A complex of a silicon atom occupying an aluminum lattice site and a sulfur atom occupying a nitrogen lattice site in AlN (charge +1, spin 1/2, about Cs symmetry, nucleus: N with 1 Si at 1.78 Å and 3 Al at 1.93 Å, 1.78 Å from the atom with the most spin) was studied in DD-PBE0 on HSE06 geometries, where its isotropic part of the nitrogen-14 hyperfine tensor equals 27.5 MHz, its ¹⁴N dipolar HFCC A_dip (A∥ = A_iso + 2A_dip) equals 1.93 MHz, its quadrupolar coupling constant CQ for nitrogen-14 equals 1.02 MHz and its net spin within the atom's Voronoi cell equals 0.050 electrons.